{"formula": "AlAs (aluminium arsenide)", "sg": "#216", "case": "under equibiaxial tensile strain in the (111) plane, relaxed along the normal", "xc": "r²SCAN", "average in-plane true stress at 0.8% biaxial strain [GPa]": 1.34, "average in-plane true stress at 2% biaxial strain [GPa]": 3.21, "average in-plane true stress at 4% biaxial strain [GPa]": 5.99, "average in-plane true stress at 6% biaxial strain [GPa]": 8.32, "average in-plane true stress at 8% biaxial strain [GPa]": 10.2, "average in-plane true stress at 10% biaxial strain [GPa]": 11.7}
{"formula": "BAs (boron monoarsenide)", "sg": "#216", "case": "under equibiaxial tensile strain in the (111) plane, relaxed along the normal", "xc": "PBEsol", "average in-plane true stress at 0.8% biaxial strain [GPa]": 2.87, "average in-plane true stress at 2% biaxial strain [GPa]": 6.78, "average in-plane true stress at 4% biaxial strain [GPa]": 12.4, "average in-plane true stress at 6% biaxial strain [GPa]": 16.9, "average in-plane true stress at 8% biaxial strain [GPa]": 20.5, "average in-plane true stress at 10% biaxial strain [GPa]": 23.2}
{"formula": "Al3Sc (scandium trialuminide)", "sg": "#221", "case": "L12, balanced biaxial stretching of the (110) plane (equal strains), normal direction free to relax", "xc": "RPBE", "remark": "past the first instability in r2SCAN", "average in-plane true stress at 14% biaxial strain [GPa]": 13.0, "average in-plane true stress at 16% biaxial strain [GPa]": 13.5, "average in-plane true stress at 18% biaxial strain [GPa]": 13.7, "average in-plane true stress at 20% biaxial strain [GPa]": 13.7, "average in-plane true stress at 22% biaxial strain [GPa]": 13.6, "average in-plane true stress at 24% biaxial strain [GPa]": 13.5}